DFT results

compound  space group  case  functional  remark  result
amorphous Ga-Zn oxide (Ga:Zn = 1:2)  -  O atom (bonded to 1 Ga and 3 Zn; to 1 Ga and 2 Zn without the defect; 2.78 Å from the defect) at an O vacancy holding two H (charge 0; as two H on metals; the missing O was bonded to 1 Ga and 3 Zn; nearest metals Zn at 2.0 Å, Ga at 2.2 Å, Zn at 2.3 Å, Zn at 2.3 Å and Ga at 3.3 Å)  LAK on r²SCAN geometries  such values missed their lab check; a learned potential made the glass; the sign means little, as η is near 1  ¹⁷O NMR quadrupolar coupling parameter C_Q -2.89 MHz
N solute atom at the [001] symmetric tilt Σ5 (210) grain boundary in face-centred cubic Ag  -  most energetically favourable site, 1 impurity atom per 0.75 nm²  DFT (r2SCAN)  -  nearest Ag neighbor distance of the N solute 2.21 angstrom; q_Bader of the N solute -1.01 e; N solute Voronoi volume 12.1 Å³
aqueous cleavage of the In-O bond of In(OH)2(H2O)-OZn(OH)(H2O)2 (a cluster model of an oxide of In, Ga, Zn or Sn, such as IGZO or ITO) by water  -  3 extra explicit H2O, pure water, hydrolysis reaction  ωB97M-V/C-PCM//B3LYP-D4  this method missed its lab check; the change with temperature is unreliable; the metal has fewer neighbors than in many solids, so may react far more easily than its film; the metal may hold too few waters; ωB97M-V's barriers on metals are below measured ones; forms with a further bridge, which can be much lower, were left out  log10 of the per-bond transition state theory rate in s⁻¹ at 80 °C in pure H2O 7.7; log10 of the per-bond transition state theory rate in s⁻¹ at 160 °C in pure H2O 8.8
amorphous SiO2 slab bearing 4.1 OH per square nanometer of surface  -  band of the antisymmetric deformation of CH3 bonded to C (mixed with the scissor of CH2 bonded to C and N; 5 modes per cell) at the reacting site after the step O-H* + SiMe3(NEt2) → O-SiMe2(NEt2)* + CH4, 1.5 nm² per periodic cell  rev-vdW-DF2  such values missed their lab check in r2SCAN+rVV10; one small patch, and a learned potential made the glass; the product may have lower forms  intensity-weighted centroid of the harmonic frequencies 1444 cm^-1
pristine monoclinic ZrO2(-111)  -  surface Zr atom (bonded to 6 O, and to N of the adsorbate; 1.4 Å below the adsorbate-free surface's top heavy atom; one of 2 alike) beside intact adsorbed benzotriazole, areal coverage of 0.75 per square nanometer  r²SCAN+rVV10  -  smallest bond length d(Zr–O) 2.05 angstrom; Zr-O bond length (max) 2.21 angstrom; r(Zr_surf–N_ads) 2.48 angstrom
Ru(dmbd)(CO)3 adsorbed on Ru(10-15) precovered with 5.9 NH per nm²  -  1.69 nm² cell, dmbd: 2,3-dimethylbutadiene  rev-vdW-DF2  the layer rearranges into a higher form than its reference, and a lower one may exist; an adsorbed state may be short-lived; the search may have missed a lower arrangement of the layer  shortest Ru(adsorbate)–Ru(surface) bond length 2.72 angstrom; closest C(ads)–Ru(surf) contact 2.05 angstrom; closest O(ads)–Ru(surf) contact 2.21 angstrom; maximum C–C bond distance in the adsorbate 1.52 angstrom; longest Ru-C bond length in the adsorbate 2.21 angstrom; longest C-O bond length in the adsorbate 1.24 angstrom
wurtzite GaN  P63mc  P on N's site next to a vacancy of N, charge 0, Cs symmetry  RPBE at r²SCAN's lattice  -  interatomic distance d_P–Ga from the defect P, averaged over 4 adjacent Ga atoms 2.231 angstrom
(0001)-oriented WZ GaN between two shorted LaNiO3(001) electrodes terminated by LaO planes  -  8 cation planes thick, cubic perovskite LaNiO3 strained to fit the film, single domain, at the interface that the polarization points away from  r²SCAN+rVV10  not checked against measurements; an electrode reconstructed; an interface reacted  areal density of N-N bonds 2.3 per nm²; shortest length of N-N bonds 1.49 Å; mean length of N-N bonds 1.49 Å
a shorted capacitor of wurtzite Al0.67Sc0.33N (0001) between Ru(0001) electrodes  -  8 cation planes thick, ordered alloy with zigzag chains of the rarer cation, hcp Ru strained to fit the film, abrupt single-domain model, with 1 N added for each outermost cation at its top interface, polarized away from the top interface  r²SCAN+rVV10  not checked against measurements  electric field across the film thickness (negative when opposing the polarisation) -5.2 MV/cm
amorphous phase of SrTiO3  -  reaction Ti-O + H2 → Ti-H + H-O of one molecule with one Ti-O bond, minimum encountered when sampling such bonds  r²SCAN+rVV10  barely checked against measurements; a learned potential made the glass; probably about 0.2 eV too low, to judge by coupled cluster on molecules; the search is unsure in glasses with a metal; reducing the cations instead may be far more favourable; the attacked bond doesn't fully break  TS energy (relative to the isolated molecule and bare glass) 0.73 eV
AlN (aluminium nitride)  -  Y substitutional on Al complexed with a Mg substitutional on Al, charge 0, spin 1/2, about Cs symmetry, nucleus: Al with 4 N at 1.87 to 1.90 Å, 4.52 Å from the atom with the most spin, mean of 2 alike  hybrid DFT (HSE06)  the isotropic part lacks core polarization  principal ²⁷Al hyperfine coupling of smallest magnitude -0.12 MHz; intermediate-magnitude principal component of A(²⁷Al) -0.14 MHz; largest-magnitude principal value of the ²⁷Al hyperfine tensor 3.86 MHz
non-crystalline In-Ga oxide of metal composition In:Ga = 3:1  -  O atom (bonded to 3 In and 1 Ga; 3.73 Å from the defect) at an O vacancy with one H 3.2 Å away (charge -1; as H on metal; the missing O was bonded to 4 In; the metals nearest to the vacant site are In at 1.8 Å, In at 1.8 Å, In at 2.4 Å, In at 3.8 Å and In at 3.8 Å)  LAK on r²SCAN geometries  such values missed their lab check; a learned potential made the glass; metals trap two of the electrons, and in HSE06 such forms are almost never as stable as charge +1  ¹⁷O NMR quadrupolar coupling parameter C_Q 3.56 MHz
silicon vacancy (V_Si) in the vicinity of the Si(001)-Si2N2O interface  -  2.3 Å from interface 1 into the Si, bonded to 4 Si atoms  hybrid DFT (HSE06)  one site in one model  net spin magnetic moment in charge state -2 0.00 Bohr magnetons; shortest Si-Si distance across the vacancy in charge state -2 2.56 angstrom
bare (0001) β-Si3N4  -  C atom (bonded to H, 2 C and Hf) of intact adsorbed HfCp(NMe2)3, areal coverage of 0.67 per square nanometer  r²SCAN+rVV10  the surface is metastable, as it has a lower form; partly dissociated, with a bond stretched by over 18%; at best metastable, as a reacted form is lower  internuclear distance of the carbon-hydrogen bond 1.08 angstrom; shortest C–C bond length 1.38 angstrom; C-C bond length (max) 1.48 angstrom; internuclear distance of the carbon-hafnium bond 2.59 angstrom; height above the topmost non-hydrogen atom of the adsorbate-free surface 2.4 angstrom
initially bare Mo(110), then modified (added H: 4.8 per nm²)  -  recoil ejection of MoH from the surface, kick along the outward normal to the group MoH as a whole with ligands that it shared with its neighbours, which has 10 Mo-Mo, 1 Mo-H and 2 H-Mo bonds to the surface and whose Mo lies 1.10 Å below the highest atom, 0.84 nm² cell at 0 K  PBEsol on r²SCAN geometries  the same calculation in r2SCAN missed its lab check on differences between elements' cohesive energies  unrelaxed removal energy of neutral MoH (all atoms fixed) 10.12 eV
decomposition of CH2NH2* into CHNH2* and H* over Ni/Si-terminated NiSi(010) (lattice constants ordered b < a < c)  -  -  r²SCAN+rVV10//rev-vdW-DF2  not checked against measurements  ΔE_r (each adsorbed species calculated separately) 0.24 eV
reaction NO(a) → N(a) + O(a) on HfN(100) with a mixed Hf/N termination  -  -  harmonic transition-state theory on optB88-vdW//rev-vdW-DF2  the same calculation in rev-vdW-DF2 missed its lab check on barriers; the path may rise further; only an estimate, as no saddle converged  log10(k_1/s⁻¹), forward step, T = 200 °C 10.2; log10(k_1/s⁻¹), forward step, T = 300 °C 10.6; log10(k_1/s⁻¹), forward step, T = 400 °C 10.9; log10(k_rev/s⁻¹) at 300 °C, per site at unit coverages -2.2
α-germanium monoselenide  -  Pd substitutional on Ge  DD-RSH-CAM  less sure for a partly filled d or f shell  (0/-) acceptor level above the valence band 0.51 eV; (0/-) acceptor level below the conduction band 0.79 eV; (-/2-) double acceptor level above the valence band 0.93 eV; (-/2-) double acceptor level below the conduction band 0.37 eV
rutile TiO2  P42/mnm  Ni on Ti's site, charge -1, spin 1/2, about C2h symmetry, nucleus: Ni with 6 O at 1.91 to 2.05 Å, part of the defect and with the most spin  PBEsol on HSE06 geometries  -  Voronoi spin population of the atom 0.735 electrons
non-crystalline In-Ga oxide of metal composition In:Ga = 1:1  -  O atom (bonded to 2 In and 1 Ga; 3.12 Å from the defect) at an O vacancy (charge 0; the missing O was bonded to 1 In and 2 Ga; nearest metals Ga at 1.5 Å, Ga at 1.7 Å, In at 2.3 Å, In at 3.5 Å and In at 3.6 Å)  DFT (r2SCAN)  such values missed their lab check; a learned potential made the glass  ¹⁷O NMR quadrupolar coupling parameter C_Q 2.98 MHz; η_Q 0.37
reaction AlClI3* → AlClI2* + I* on Al-terminated D023-ZrAl3(110)  -  -  harmonic transition-state theory on optB88-vdW//rev-vdW-DF2  the same calculation in rev-vdW-DF2 missed its lab check on barriers; an earlier saddle may be higher  log10(k_1/s⁻¹), forward step, T = 200 °C 12.1; log10(k_1/s⁻¹), forward step, T = 300 °C 12.2; log10(k_1/s⁻¹), forward step, T = 400 °C 12.3; log10(k_rev/s⁻¹) at 300 °C, per site at unit coverages 2.2
HfSSe on SnS2 with the S plane at the interface (S-Hf-Se upward), sliding from AbC AcB to AbC BaC stacking  -  site letters run upward, cations lowercase and anions uppercase, layers constrained to equal in-plane lattice constants  DFT-LDA  not checked against measurements  lattice constant 3.619 angstrom; change in the electrostatic potential step (top vacuum minus bottom vacuum) -63.1 mV; magnitude of ΔP_2D/2 on switching (out-of-plane dipole per unit area) 0.279 pC/m; sliding barrier out of AbC BaC stacking 25.76 meV per unit cell; sliding barrier per area out of AbC BaC stacking 2.272 meV/Å^2; sliding barrier out of AbC AcB stacking 5.83 meV per unit cell
amorphous oxide with a metal composition of In:Ga:Zn = 1:1:4  -  Zn atom (bonded to 4 O; 2.86 Å from the defect) at interstitial H (charge +1; as a hydroxyl; nearest metals Zn at 2.3 Å, Ga at 2.6 Å, Ga at 2.7 Å, In at 2.9 Å and Zn at 2.9 Å)  LAK on r²SCAN geometries  such values missed their lab check; a learned potential made the glass  ⁶⁷Zn NQCC (C_Q) -16.7 MHz
fluorinated monoclinic ZrO2(-111), with 18.0 F per nm²  -  reaction Zr(CH3)3* + F* → Zr vacancy + ZrF(CH3)3(g) at a top Zr atom (originally bonded to 6 F; already out on the surface, 6.4 Å from its lattice site), in a rebuilt form of the surface, 1.33 nm² cell  rev-vdW-DF2//r²SCAN+rVV10  not checked against measurements; the last uptake includes an O atom's return to its site; the surface has many rebuilt forms, and lower ones may exist; the surface is metastable, as it has a lower form  energy change on desorption of the etch product 1.86 eV